Calculated properties

low-density amorphous InGaZnO4 (5.24 g/cm³), In atom (with a share of the trapped electrons; neighbours O at 2.09, 2.19, 2.21 and 2.57 Å; nearest metal In at 2.74 Å; 1.56 Å from the defect) at an O vacancy holding one H (charge -1; as H on metal; the missing O was bonded to 2 In and 1 Ga; nearest metals In at 1.6 Å, In at 2.0 Å, In at 2.9 Å, In at 3.5 Å and Ga at 3.5 Å) by r2SCAN ΔSCF (remark: not checked against measurements; a learned potential made the glass; metals trap two of the electrons, and in HSE06 such forms are almost never as stable as charge +1; without the cell's charged background, about 0.2 eV higher per unit of positive charge) → core-level In 3d binding-energy shift (relative to its element's mean in the defect-free film) -0.24 eV